Computed values

With r²SCAN+rVV10 with HSE06 band edges, we obtain for a Mg_Sc center in ScSbSe3 (space group R3m) (at the defect's most favorable μ limit) a formation energy ΔEf with the Fermi level at the center of the bandgap of -0.20 eV.
With r²SCAN+U, we obtain for the (001) face of Fe(SO4)F (space group C2/c) (terminated by a half layer of Fe, with O beneath) a m_loc of the uppermost Fe sites of 3.87 Bohr magnetons.
Calculations on the (001) face of Ag2Ti2P2S11 (space group Pnma) (terminated by 3 S, with 2 Ti beneath, from the bulk band edges) with HSE06 yield a VBM depth below vacuum of 6.12 eV.
Calculations on the (010) surface of EuUI6 (space group C2/c) (ending in 2 I over EuUI4) with r²SCAN+rVV10 yield a work function φ of 5.54 eV.